First-principles data

Task: estimate the r2SCAN meta-GGA result for Y3ReC3 (111) (Cmcm, #63).
Answer: work function 3.1 eV

Q: What does r2SCAN meta-GGA give for the (103) surface of YRhGe2 (Immm)?
A: The work function is 4.0 eV.

Q: What does r²SCAN+rVV10 give for K2Pt2Sn (111) (C2/c, #15)?
A: The work function is 2.3 eV.

Task: estimate the r2SCAN meta-GGA result for the (110) surface of Pd3Te (I-4).
Answer: work function 4.6 eV

Q: What does r2SCAN meta-GGA give for FeCo3Ga2 (110) (P4/mmm, #123)?
A: The work function is 4.8 eV.

Task: estimate the r2SCAN meta-GGA result for the (111) face of CrB (chromium monoboride) (Cmcm, #63) (spin-paired calculation).
Answer: work function 5.1 eV
When CrB (Cmcm) is measured, the work function is 3.03 eV (298 K).

Q: What does r2SCAN meta-GGA give for LaNi2Rh3 (20-21) (P6/mmm, #191) (spin-paired calculation)?
A: The work function is 3.9 eV.

Task: estimate the r2SCAN meta-GGA result for the (11-22) surface of Lu5Si3C (P63/mcm).
Answer: work function 3.4 eV

Q: What does r2SCAN meta-GGA give for Hf8C3N2 (110) (C2/m, #12)?
A: The work function is 3.4 eV.

Q: What does r²SCAN+rVV10 give for Lu2GeTe (10-17) (R-3m, #166)?
A: The work function is 4.3 eV.

Q: What does r²SCAN+rVV10 give for Y2Zr3Ge4 (30-2) (P21/c, #14)?
A: The work function is 3.7 eV.

Task: estimate the r²SCAN+rVV10 result for ThReB4 (010) (Cmmm, #65).
Answer: work function 3.2 eV